First-principles data

wurtzite GaN (P63mc), B on Ga's site next to interstitial Be
functional: HSE06
remark: shallow levels aren't counted
upper limit of the stable charge-state range: 2 e
lowest stable q: 0 e